r²SCAN gives a regular C-C bond with added F near the interface of SiO2 on the polar faces of 4H-SiC (model 4) (1.1 Å into the 4H-SiC from interface 1, the Si face, (0001), of 4H-SiC against SiO2) (remark: one site in one model; the passivant doesn't stay bonded at the defect; not checked against measurements) a binding energy (positive if bound) relative to interstitial F 7.2 Å into the 4H-SiC (Fermi level at mid-gap of 4H-SiC) of 3.06 eV and a binding energy (positive if bound) relative to interstitial F 7.2 Å into the 4H-SiC (Fermi level at the CBM of 4H-SiC) of 3.06 eV.